Calculated properties

At the RPBE level, a N-on-Si substitution in α-molybdenum disilicide (remark: not checked against measurements) shows a lowest principal value of the force dipole tensor (positive when it dilates the crystal) of -8.7 eV, an intermediate principal elastic dipole component (sign convention: positive = expansive) of -8.7 eV and a largest principal value of the elastic dipole tensor (positive for lattice expansion) of 12.2 eV.
According to HISS, an N vacancy near the interface of Si3N4 on the polar faces of GaN (1.4 Å into the GaN from interface 1, the Ga face, (0001), of GaN against Si3N4, total charge +1, reaction: the N vacancy + H2 → 2 H on its cations) (remark: one path at one site in one model; not checked against measurements) has a reverse energy barrier of 2.20 eV.
According to r2SCAN+rVV10//rev-vdW-DF2, the conversion of cyclo[CH(SiH)CHCHCHCH]* to cyclo[CH(Si)CHCHCHCH]* + H* over RhSi(011) (MnP prototype, Si-terminated, axes b < a < c) (remark: the same calculation in rev-vdW-DF2 missed its lab check) has an energy barrier for the surface reaction from the adsorbed initial state of 0.56 eV.
At the r2SCAN meta-GGA level, interstitial Au diffusion in bixbyite indium(III) oxide (Ia-3) (path: the lowest for long-range travel, charge +1) (remark: not checked against measurements) shows a lowest eigenvalue of the saddle-point elastic dipole tensor relative to the orientation-averaged ground state (positive for lattice expansion) of -2.1 eV, an intermediate principal component of the activation elastic dipole, saddle point minus orientation-averaged ground state (positive if it expands the crystal) of 5.1 eV and a largest eigenvalue of ΔPij = Pij(saddle) − ⟨Pij(ground state)⟩ averaged over orientations (positive for lattice expansion) of 11.1 eV.